Calculated properties

| Formula | Case | Theory | Remark | Oxygen-17 quadrupolar coupling C_Q [MHz] |
|---|---|---|---|---|
| amorphous In-Ga-Zn-O (In:Ga:Zn = 1:4:1) | O atom (bonded to 1 In, 1 Ga and 1 Zn at 1.80 to 2.09 Å), defect-free, quenched sample 5 | HSE06 on r2SCAN geometries | such values missed their lab check; a learned potential made the glass | 5.46 |